Computed values

r2SCAN run on amorphous InGaZnO4 (a-InGaZnO4), Zn atom (neighbours O at 1.92, 1.97 and 1.98 Å; H at 1.65 and 1.75 Å; nearest metal Zn at 2.95 Å; 1.65 Å from the defect) at an O vacancy holding two H (charge +1; as two H on metals; the missing O was bonded to 3 In and 1 Zn; nearest metals Zn at 1.7 Å, In at 2.3 Å, In at 2.3 Å, In at 2.5 Å and Zn at 3.0 Å) (remark: a learned potential made the glass; the structure isn't a minimum in HSE06; this form is never the stable one in HSE06) finished: s-orbital spin population in the atom's PAW sphere = -0.014 electrons, p-orbital spin population in the atom's PAW sphere = -0.003 electrons, net spin of d character in the atom's projector augmented-wave sphere = 0.087 electrons